Computed values

## TiPdGe (P-6m2, No. 187)
DFT (PBEsol) results
formation energy per atom: -0.71 eV per atom

## Cs2HfF4Br2 (C2/m)
DFT (PBEsol) results
remark: doubtful
hole effective mass mh* harmonically averaged over directions: 3.523 m_e
polycrystalline longitudinal elastic wave velocity vl: 2.078 km s⁻¹

## IrCuN4 (Cmmm, No. 65)
SevenNet-l3i5 (machine-learned potential) results
formation energy per atom: 1.31 eV per atom

## Na2MgSnS4 (I-42m, No. 121)
DFT (r2SCAN) results
minimum optical phonon frequency ω_min at the Γ point (imaginary modes negative): 51.84 cm-1

## CoNiCu3 (Imm2, No. 44)
rMS-RPBEl results
calculated VBM–CBM gap: 0.00 eV

## Rb3CsAg2Bi2 (Pm, No. 6)
hybrid DFT (HSE06) results
calculated VBM–CBM gap: 1.36 eV

## SiBiTe3 (R-3, No. 148)
DFT-LDA results
remark: doubtful: it includes the strain energy of another functional's geometry
formation energy per atom: -0.13 eV per atom

## CH7N7O4 (Pc, No. 7), ε_biax = +2.4% in the (001) plane
r2SCAN+D3(BJ) results
d_max from H to its first coordination shell: 1.018 Å

## Co7Au (Fm-3m, No. 225)
PBEsol+SOC results
density of states within about 0.2 eV of the Fermi energy: 1.327 states/eV per atom
largest on-site spin moment: 1.704 Bohr magnetons
largest magnitude of the atomic orbital moment μL: 0.078 Bohr magnetons

## Pt2PdCo3 (P3m1, No. 156)
PBEsol+DMFT results
largest local d moment surviving at long times in the paramagnet: 1.656 Bohr magnetons
maximum short-time (τ = 0) d-shell moment: 1.908 Bohr magnetons
quasiparticle mass renormalization: 3.522

## Ca3Nb2TiO9 (P-3m1, No. 164)
PBEsol+DMFT results
largest local d moment surviving at long times in the paramagnet: 0.179 Bohr magnetons
maximum short-time (τ = 0) d-shell moment: 1.470 Bohr magnetons
quasiparticle mass renormalization: 1.201

## MoPdSi (Pnma)
DFT (r2SCAN) results
Debye temperature from elastic constants: 406.4 K

## NaSbS2 (C2/m, No. 12), ε_biax = +1.5% in the (001) plane
DFT (r2SCAN) results
remark: doubtful
E(ε) − E(0): 2.763 meV/atom

## Zr4MoN4 (I4/m, No. 87)
SOGGA results
reflectance R at λ = 589 nm: 54.52 %
589 nm refractive index: 3.064
imaginary part of the refractive index at 589 nm: 3.230
193 nm refractive index: 2.318
imaginary part of the refractive index at 193 nm: 1.810

## HfMnCoRh (F-43m), -0.5% uniaxial strain along [001]
DFT (PBEsol) results
density of states within about 0.2 eV of the Fermi energy: 0.532 states/eV per atom
mean carrier speed at the Fermi energy: 3.111 10⁵ m/s
spin polarization near the Fermi level: 8.04 %
largest on-site spin moment: 3.426 Bohr magnetons
E(ε) − E(0): 0.068 meV/atom
axial stress under uniaxial loading (tensile positive): -0.366 GPa

## BaSrBi2O6 (Cm, No. 8)
hybrid DFT (HSE06) results
calculated VBM–CBM gap: 0.84 eV

## BaCu2SnGe (I4mm), +2.4% biaxial strain in the (001) plane
MACE-MPA-0 (machine-learned potential) results
average volume per atom: 23.0 Å^3/atom

## Pd5AuAgIn5 (Cm, No. 8)
DFT (PBEsol) results
average volume per atom: 20.0 Å^3/atom

## AgScSe2 (P3m1, No. 156)
DFT (PBEsol) results
hole effective mass mh* harmonically averaged over directions: 0.307 m_e
Voigt–Reuss–Hill shear modulus: 17.55 GPa
modulus of elasticity (Hill average): 48.48 GPa
elastic constant C11: 93.73 GPa
elastic constant C12: 46.48 GPa

## C6H2B2F2Se4 (P-1, No. 2)
rev-vdW-DF2 results
remark: doubtful
hole effective mass mh* harmonically averaged over directions: 2.318 m_e

## NaNCO (Cm, No. 8), at the lattice parameters of AgNCO
hybrid DFT (HSE06) results
calculated smallest direct gap: 5.910 eV

## InGaO3 (Cmc2_1, No. 36), ε_biax = -1% in the (010) plane
HSE06+D3 results
calculated VBM–CBM gap: 3.56 eV
observed: unstrained InGaO3 (β-Ga2O3 type, C2/m): band gap 3.3 eV (approximate)

## AgCuInTe3 (Cm, No. 8)
DFT (r2SCAN) results
calculated VBM–CBM gap: 0.00 eV

## Mg3Sn4GeO8 (Pm, No. 6)
rev-vdW-DF2 results
remark: doubtful
hole effective mass mh* harmonically averaged over directions: 1.509 m_e

## Cd4SSe3 (P4/mmm, No. 123)
DFT (PBEsol) results
D_calc: 6.848 g/cm³
avg. NN distance rNN: 2.749 Å
a-axis length: 3.949 Å
lattice parameter c: 11.18 Å
mean Cd-site bond distance (CN = 6): 2.793 Å

## C16H10HgN4O2 (P-1)
DFT-LDA results
remark: doubtful: it includes the strain energy of another functional's geometry
formation energy per atom: -0.08 eV per atom

## NaLi2Ba3SbBi2 (Cm)
hybrid DFT (HSE06) results
remark: doubtful: it includes the strain energy of another functional's geometry
energy difference ΔE with respect to the Amm2 ordered configuration: 2.947 meV/atom

## HfMnIrRh (F-43m, No. 216)
PET-OMat-S (machine-learned potential) results
B0: 179 GPa

## HfTi3O8 (Immm, No. 71), uniaxial [100] strain of +0.8%
hybrid DFT (HSE06) results
average volume per atom: 10.9 Å^3/atom

## Li14MnCuO9 (P3, No. 143), ε_biax = +3% in the (0001) plane
SevenNet-0 (machine-learned potential) results
average volume per atom: 9.9 Å^3/atom

## rock-salt CaO (Fm-3m), -2.4% uniaxial strain along [110]
DFT-LDA results
calculated VBM–CBM gap: 3.38 eV
observed: unstrained CaO (Fm-3m): band gap 7.0 eV

## STe2 (Fmm2, No. 42)
HSE06+D3(BJ) results
remark: doubtful: it includes the strain energy of another functional's geometry
formation energy per atom: 0.23 eV per atom